* amorphous oxide with a metal composition of In:Ga:Zn = 2:3:1, Ga atom (bonded to 4 O; 2.45 Å from the defect) at interstitial H (charge -1; as a hydroxyl; nearest metals Ga at 2.4 Å, Ga at 2.5 Å, In at 2.6 Å, Ga at 2.8 Å and In at 3.2 Å): r2SCAN (remark: such values missed their lab check; a learned potential made the glass; the structure isn't a minimum in HSE06; metals trap two of the electrons, and in HSE06 such forms are almost never as stable as charge +1) ⁷¹Ga NMR quadrupolar coupling parameter C_Q 19.9 MHz, asymmetry η_Q of the quadrupole coupling tensor 0.15
* SiO₂(101) (α-cristobalite, single SiOH: 4.9 nm⁻²), Si atom (in C6H18ClGaSbSi2; bonded to 3 C and Sb; one of 2 alike) of the adsorbed product of the step O-GaCl2* + Sb(SiMe3)3 → O-GaCl(Sb(SiMe3)2)* + SiMe3Cl (earlier: GaCl3 monomer binds at O-H and loses Cl as HCl), coverage 0.61 per nm²: r2SCAN+rVV10 (remark: the product may have lower forms) smallest bonded Si–C distance 1.86 angstrom, distance from Si to its farthest bonded C neighbor 1.87 angstrom, internuclear distance of the silicon-antimony bond 2.61 angstrom, Δz above the uppermost heavy atom of the adsorbate-free surface 2.6 angstrom
* monoclinic β polymorph of Ga₂O₃ (C2/m) with Ga-site As doping (site fraction 8.33%, dopant density 3.2×10²¹/cm³), periodic array of neutral dopants, site beside 6 O, at the undoped r2SCAN lattice, site symmetry m, no spin-orbit coupling: HSE06 on r2SCAN geometries (remark: not checked against measurements) conduction band velocity renormalization v/v_undoped at the nominal Fermi level for one electron per dopant (corrected for Brillouin-zone folding) 0.93, unfolded CB spectral weight at E_F assuming 1 e⁻ per dopant 79 %, proportion of conduction-band wavefunction weight on As sites at E_F assuming one electron per dopant 4.7 %, replaced-atom character of the undoped conduction band at the energy corresponding to a filling of one electron per dopant 4.1 %
* wurtzite BeO, B on the Be site, net spin 0 μB at charge -3 and 1 μB at charge -4, in a metastable form at charge -4: HSE06 (remark: the same atoms are lower as another defect; an unsure charge correction; one vibration describes it poorly; such barriers missed their lab check, and real ones can be far lower) classical e⁻ capture barrier (CCD curve crossing, q_initial = -3) 0.46 eV, electron capture barrier from Marcus theory (initial charge state -3) 0.36 eV
* Al(CH₃)₂Cl(ad) → Al(CH₃)₂(ad) + Cl(ad) on Al/Ni-terminated NiAl(110) precovered with 22.4 × 10¹⁴ Ni atoms/cm², 0.94 nm² cell: harmonic transition-state theory on r2SCAN+rVV10//rev-vdW-DF2 (remark: the same calculation in rev-vdW-DF2 missed its lab check on clean surfaces' barriers; may include the slab's own magnetism; an adsorbed state may be short-lived; the surface itself rearranges; the layer rearranges into a lower form than its reference; the layer rearranges into a higher form than its reference, and a lower one may exist) log10(k_rev/s⁻¹) at 300 °C, per site at unit coverages 9.6
* the reactant complex of the gas-phase abstraction Al(CH3CH(CH3)O)(CH3)2 + H → Al(CH3CH(CH2)O)(CH3)2 + H2, doublet: ωB97X-D3(BJ) C–H distance (bond broken in the reaction) 1.10 angstrom, C-H MBO (bond broken on reaction) 0.97, interatomic distance for the H-H bond made in the reaction 3.76 angstrom, Mayer bond index for the H-H bond formed by the reaction 0.00
* amorphous In-Ga oxide (In:Ga = 1:5), O atom (bonded to 1 In and 2 Ga; 2.98 Å from the defect) at interstitial H (charge +1; as a hydroxyl; nearest metals Ga at 2.4 Å, Ga at 2.5 Å, Ga at 2.9 Å, In at 3.0 Å and Ga at 3.1 Å): r2SCAN (remark: such values missed their lab check; a learned potential made the glass; includes a lasting rearrangement of the glass) C_Q(¹⁷O) 4.72 MHz, asymmetry η_Q of the quadrupole coupling tensor 0.30
* amorphous In-Ga oxide (In:Ga = 1:1), Ga atom (bonded to 4 O at 1.83 to 1.89 Å), defect-free, quenched sample 5: LAK on r2SCAN geometries (remark: such values missed their lab check; a learned potential made the glass; the sign means little, as η is near 1) ⁷¹Ga NMR quadrupolar coupling parameter C_Q -11.9 MHz
* corundum (Al₂O₃), defect pair of Zr on the Al site and La on the Al site, charge 0, spin 1/2, about C3 symmetry, nucleus: Al with 6 O at 1.84 to 2.01 Å, 3.56 Å from the atom with the most spin, mean of 3 alike: DD-PBE0 on HSE06 geometries aluminum-27 nuclear quadrupole coupling eQV_zz/h -4.56 MHz, net unpaired spin inside the atomic Voronoi polyhedron 0.001 electrons
* diamond cubic Si in Fd-3m, Ge on Si's site next to S on Si's site, net spin 0 μB at charge +2 and 1 μB at charge +1: HISS + one-dimensional multiphonon theory with HSE06 coupling (remark: the carrier changes its orbital on the way; other routes probably dominate; such values missed their lab check badly, and real capture can be far faster) hole capture cross-section σ_p at 300 K via direct multiphonon emission, defect charge q = +1 before capture 4.8e-22 cm²
* reaction Ir(C2H4)2(acac)* → Ir(CH3C(O)CC(CH3)O)(C2H4)2* + H* on Ir(211) precovered with 7.7 NH per nm², 1.82 nm² cell, acac: acetylacetonate: harmonic transition-state theory on RPBE//rev-vdW-DF2 (remark: the barrier may be far too high, as the path may not begin at the reactant's lowest pose; may be too fast, as any rise to the separated fragments isn't counted) log10 of the probability of reaction per impinging gas molecule at 300 °C, provided the layer does not block it -38.1
* TaN in P6̄m2, self-supporting film (orientation (0001), thickness 0.72 nm), 5 atomic layers, both faces Ta-terminated, with 6.7 F atoms/nm² adsorbed in an ordered layer on the top face, 300 K, current along [11-20]: RPBE on rescaled r2SCAN geometries (remark: not checked against measurements; functionals differ widely on its moments) Sharvin conductance per unit width with E_F shifted by -0.2 eV 6.56 G₀/nm, Sharvin conductance per unit width with E_F shifted by -0.1 eV 5.59 G₀/nm, Sharvin conductance per unit width with E_F shifted by +0.1 eV 3.69 G₀/nm, Sharvin conductance per unit width with E_F shifted by +0.2 eV 2.92 G₀/nm
* cyclo[CH(O)CHCHCH2CHCH] adsorbed on Rh(100): r2SCAN+rVV10//rev-vdW-DF2 (remark: the same calculation in rev-vdW-DF2 missed its lab check) E_form (ref. H₂O(g), CH₄(g), H₂(g)) 5.19 eV
* zinc-blende GaAs in F-43m, Te on As's site next to a vacancy of Ga, charge 0, spin 1, about C3v symmetry, nucleus: Ga with 4 As at 2.45 to 2.46 Å, 4.85 Å from the atom with the most spin, mean of 3 alike: DD-PBE0 on HSE06 geometries (remark: the ground state is unsure; probably depends on the cell's size) net unpaired spin inside the atomic Voronoi polyhedron 0.000 electrons
* Si-Si back-bond oxidation of edge Si(OH)₂-Si on an H-saturated Si10 cluster mimicking a (100) silicon face, by H₂O₂ and HCl in water, 3 further explicit waters, etchant at 1 mol/L, its parts already together, multistep oxidation: PBE0-D3(BJ)/SMD//B3LYP-D4 (remark: this method missed its lab check) effective activation Gibbs energy at 25 °C (maximum rise above the lowest preceding minimum, reactants included) 82.0 kJ/mol, log10 of the per-bond transition state theory rate in s⁻¹ at 25 °C with 1 M preformed etchant complex -1.6
* C in Fd-3m, Mg on C's site next to Si on C's site, in its lowest form at each charge: DD-r2SCAN relaxation volume for q = -1, E_F at the VBM 16.6 Å3, charge-state -1 relaxation volume, Fermi level pinned to the conduction band edge 15.7 Å3, (dE_f/dε_∥)_min over orientations, (001) biaxial strain, tension positive, q = -1, E_F = E_VBM -898 meV/%, max. slope of formation energy vs. (001) biaxial tensile strain across orientational variants of the defect, q = -1, E_F = VBM -809 meV/%, strain sensitivity of the defect formation energy under [110] uniaxial tensile stress, signed minimum over orientations (q = -1, Fermi level at VBM) -510 meV/%, max ∂E_form/∂ε for [110] uniaxial stress, tension positive, maximum taken over orientations, charge state q = -1, ε_F = VBM -290 meV/%
* zircon (ZrSiO₄), Zr monovacancy, net spin 0 μB at charge -2 and 1 μB at charge -3: HSE06 (remark: a lower electronic state was found; one charge is never the lowest (negative U); the carrier changes its orbital on the way; one vibration describes it poorly; such barriers missed their lab check, and real ones can be far lower) electron capture barrier from Marcus theory (initial charge state -2) 0.02 eV, hole capture barrier E_b (classical, CCD, initial charge state q = -3) 0.10 eV, Marcus-theory energy barrier to hole capture, initial charge -3 0.12 eV
* β-Si₃N₄(0001) slab terminated by 6.0 NH₂ and 6.0 NH per square nanometer of surface, Si atom (in C4H12N2Si; bonded to H and 2 N, and to N of the surface) of the adsorbed product of the step N-SiH(NMe2)2* + H → N-SiH(NMe2)(NMeCH2)* + H2 (earlier: SiH(NMe2)3 binds at N-H and loses NMe2 as HNMe2), coverage 0.67 per nm²: r2SCAN ΔSCF on r2SCAN+rVV10 geometries (remark: its lab check passed, but had no case like this; the product may have lower forms) Si 2p3/2 core-level binding energy (CLBE, from the surface's pre-adsorption vacuum level, aligned to one measured peak) 105.14 eV, Si 2p3/2 CLS relative to the substrate component 0.47 eV, initial-state Si 2p3/2 chemical shift referenced to the substrate signal 0.08 eV, Si 2p3/2 final-state shift vs. the substrate line 0.39 eV
* a-Si₄O₅N₂, reaction Si-O + H2 → Si-H + H-O of one molecule with one Si-O bond, at one 1.65 Å bond picked for a low transition state and for a low product, with the attacked Si bonded to 2 O and 2 N, and the leaving O to 2 Si at an angle of 91° to the bond: transition-state theory on r2SCAN+rVV10 (remark: not checked against measurements; a learned potential made the glass; other bonds change too; no tunnelling or back reaction) decadic logarithm of the kinetic prefactor in s⁻¹ with the zero-point vibrational term at 25 °C 12.7, log10(k/s⁻¹) at 400 °C, with the molecule already next to the bond 6.3, log10 of the reaction rate per bond in s⁻¹ at 400 °C, in equilibrium with the gas at 1 bar -4.2, decadic logarithm of the kinetic prefactor in s⁻¹ with the zero-point vibrational term at 400 °C 12.4, log10(k/s⁻¹) at 900 °C, with the molecule already next to the bond 8.7, log10 of the reaction rate per bond in s⁻¹ at 900 °C, in equilibrium with the gas at 1 bar 0.3
* decomposition of SiH₂Cl₂* to SiHCl₂* + H* over silicon-terminated Mo₃Si(110) with preadsorbed bromine (7.4 atoms/nm²), 1.35 nm² cell: harmonic transition-state theory on RPBE//rev-vdW-DF2 (remark: the saddle has no imaginary mode on a rigid slab; the layer rearranges into a higher form than its reference, and a lower one may exist; the reactant is unbound in this method, so this means little) decadic logarithm of the forward rate coefficient in s⁻¹ at 200 °C -10.4, decadic logarithm of the forward rate coefficient in s⁻¹ at 300 °C -6.6, decadic logarithm of the forward rate coefficient in s⁻¹ at 400 °C -3.9
* amorphous In-Ga-O with In:Ga = 1:2, O atom (bonded to 3 Ga; 2.96 Å from the defect) at an O vacancy holding one H (charge +1; as H on metal; the missing O was bonded to 1 In and 2 Ga; nearest metals Ga at 1.7 Å, In at 2.2 Å, Ga at 2.4 Å, In at 3.2 Å and Ga at 3.6 Å): r2SCAN (remark: such values missed their lab check; a learned potential made the glass) C_Q(¹⁷O) 5.43 MHz, asymmetry η_Q of the quadrupole coupling tensor 0.60
* rutile GeO2 in P42/mnm, interstitial Ar: DD-RSH-CAM (remark: the carriers may be the host's own; a lower state may be missing; the guest may have taken a host atom's site; this method missed its lab check) maximum stable charge state 2 e
* interstitial Au in amorphous Si₃N₄, charge -1, Fermi level at mid-gap, mean over cells' lowest sites: r2SCAN (remark: not checked against measurements; a learned potential made the glass; the guest binds to a flaw of the glass in some cells) incorporation energy with respect to bulk Au 1.97 eV, solution energy relative to a free Au atom -1.46 eV
* amorphous oxide with a metal composition of In:Ga:Zn = 1:2:1, O atom (bonded to 3 In and 1 Zn; 3.93 Å from the defect) at an O vacancy with one H 2.3 Å away (charge -1; as H on metal; the missing O was bonded to 1 In, 2 Ga and 1 Zn; the metals nearest to the vacant site are Ga at 1.6 Å, In at 1.7 Å, Ga at 2.5 Å, Zn at 2.6 Å and In at 3.7 Å): r2SCAN (remark: such values missed their lab check; a learned potential made the glass; metals trap two of the electrons, and in HSE06 such forms are almost never as stable as charge +1) C_Q(¹⁷O) -2.22 MHz, asymmetry η_Q of the quadrupole coupling tensor 0.62